First-principles data

| Crystal | Space group | System | Method | Result | observed |
|---|---|---|---|---|---|
| aluminum nitride | - | point defect Pd_Al, 1 out of 36 | HSE12s | calculated widest gap near the Fermi level 2.424 eV; calculated gap between filled and empty levels 2.174 eV; net spin moment of the cell 3 μB; largest spin moment on one atom 1.405 μB | undoped AlN (2H, P63mc): band gap 6.2 eV (direct) |
| Ta3W2N5 | P-6m2 | neutral N vacancy (site 2 of 3), 40-atom cell | HSE06 | density of states within about 0.4 eV of the Fermi level 0.240 states/eV per atom | - |